Calculated properties

r2SCAN+D3(BJ) predicts that a nanosheet of WMoSe₂Te₂ [Cm] (2-layer stack) (remark: doubtful) has an ionization energy of 5.04 eV. DFT-r2SCAN predicts that intermetallic Ta₃NbCo₁₂ [P6̄m2] has a density of states within about 0.4 eV of the Fermi level of 0.871 states/eV per atom. r2SCAN-L gives a S-for-Se substitution (3-fold site) in cobalt indium selenide (Co₄InSe₈) [I4̄m2] (1 out of 16) a density of states within about 0.4 eV of the Fermi level of 0.661 states/eV per atom. MS-PBEl predicts that Bi12S23I [Cm] has a calculated widest gap near the Fermi level of 0.745 eV and a calculated gap between filled and empty levels of 0.745 eV. r2SCAN-L predicts that a neutral Nb-site vacancy (14-fold site) in intermetallic Nb₈Pd [I4/mmm] (27 atoms per supercell) has a density of states within about 0.4 eV of the Fermi level of 0.989 states/eV per atom. vdW-DF2 gives a neutral O interstitial in SrCuGa6 [P4/mmm] (32-atom cell) a density of states within about 0.4 eV of the Fermi level of 0.242 states/eV per atom. DFT-PBEsol predicts that Sr₆Te₅Se [C2/m] has a formation energy of -1.78 eV/atom. DFT-PBEsol predicts that the (110) surface of FeIr2Rh [Pmm2] (8.7 Å film) (remark: not the ground state) has a surface energy of 2.51 J/m2.